Computed values

Crystal; Case; Method; Remark; Result
amorphous indium-zinc oxide (1:2 In:Zn); O atom (bonded to 3 In and 1 Zn at 1.99 to 2.43 Å), defect-free, quenched sample 7; r²SCAN; "such values missed their lab check; a learned potential made the glass"; "¹⁷O C_Q 3.06 MHz; asymmetry parameter of the nuclear quadrupole interaction 0.53"
Pb-substituted Ruddlesden-Popper Sr5Ti4O13 (2 Pb on Sr sites per 2 f.u.); lowest arrangement found, stress-free, space group P-1, the ideal Ruddlesden-Popper cell's axes a ≤ b, single domain at 0 K and fixed strain; r2SCAN+rVV10 with PBEsol's Born charges and ε∞; this method missed its lab check; "secant permittivity along a between ±1 MV/cm 166; field-induced polarization along a at 1 MV/cm 14.57 μC cm⁻²; stored energy density ∫E dP from 0 to 1 MV/cm along a 5.51 J/cm³"
amorphous gallium-zinc oxide (5:1 Ga:Zn); "Ga atom (with a share of the trapped electrons; neighbours O at 1.90, 1.90 and 1.95 Å; nearest metal Ga at 2.56 Å; 1.46 Å from the defect) at an O vacancy with one H 2.9 Å away (charge -1; as H on metal; the missing O was bonded to 3 Ga; the metals nearest to the vacant site are Ga at 1.5 Å, Ga at 1.6 Å, Ga at 2.1 Å, Ga at 3.1 Å and Ga at 3.5 Å)"; LAK ΔSCF on r2SCAN geometries; "not checked against measurements; a learned potential made the glass; metals trap two of the electrons; without the cell's charged background, about 0.2 eV higher per unit of positive charge"; Ga 2p chemical shift in binding energy, referenced to the average of all Ga sites in the defect-free film -0.37 eV
(101) surface of α-cristobalite SiO2 with a single-silanol density of 4.9 nm⁻²; "surface O atom (bonded to Si, and to Sb of the adsorbate; 0.3 Å below the adsorbate-free surface's top heavy atom) beside the adsorbed product of the step O-SbCl2* + Te(SiMe3)2 → O-SbCl(Te(SiMe3))* + SiMe3Cl (earlier: SbCl3 binds at O-H and loses Cl as HCl), coverage 0.61 per nm²"; r2SCAN ΔSCF on r2SCAN+rVV10 geometries; "its lab check passed, but had no case like this; the product may have lower forms"; initial-state term of ΔEB(O 1s) relative to the substrate line -0.44 eV